Compound; Symmetry; Case; Method; Calculated largest Eg near the Fermi energy [eV]; Calculated energy gap between occupied and unoccupied states [eV]
Ge2Si; Cm, #8; -; r2SCAN+rVV10; 0.412; 0.412
Cs2InCl5; I4mm, #107; Cd on the In site, 1-in-4 replacement; DFT-r2SCAN; 3.789; 0.083
Hg2STe; I-42d, #122; neutral F at an interstitial site, cell size N_atoms = 32; DFT-HSE06; 0.438; 0.000
ZnInF5; C2/c, #15; -; PBEsol0; 6.197; 6.197